Simulation summary

Ti₂Ir(100) (I4/mmm), film thickness 4.6 Å / DFT-LDA / mean density of states in a window of roughly ±0.2 eV centred on EF 1.418 states/eV per atom
YZrCo₂(110) (P4/mmm), film thickness 6.8 Å / HSE06 hybrid DFT / mean density of states in a window of roughly ±0.2 eV centred on EF 0.494 states/eV per atom / spin polarization near EF -4.34 %
Fe₂CoNi(112̄0) (R3m), film thickness 4.9 Å / r2SCAN meta-GGA (remark: doubtful: the cells may differ in a second way, such as a distortion that only some of them made, so their differences needn't come from the stated change) / mean density of states in a window of roughly ±0.2 eV centred on EF 0.669 states/eV per atom / spin polarization near EF -51.95 %
Ta₂Pd(001) (P4/nmm), film thickness 9.3 Å / DFT (PBEsol) / mean density of states in a window of roughly ±0.2 eV centred on EF 1.197 states/eV per atom